Crystal & System & Method & Remark & Mean bond length in cation layer 1 (counted from the surface, mean of both faces) [Å] & Mean bond length in cation layer 2 (counted from the surface, mean of both faces) [Å] & Mean bond length in cation layer 3 (counted from the surface, mean of both faces) [Å] & Mean bond length in cation layer 4 (counted from the surface, mean of both faces) [Å] \\
\hline
unsupported (100) nanosheet comprising 8 cationic layers of t-Hf$_{0.5}$Zr$_{0.5}$O$_2$ (P42/nmc) & pristine surface, alternating planes of hafnium and zirconium, indexed using lattice parameters 3.6, 3.6 and 5.2 Å & r²SCAN+rVV10 & not checked against measurements; the film left that phase as it relaxed, and what it became depends on the search & 2.107 & 2.134 & 2.115 & 2.124 \\